Computed values

crystal; symmetry; method; formation energy per atom [eV atom⁻¹]
BIr6Sc2; Fm-3m, no. 225; PET-OMAD-S (machine-learned potential); -0.74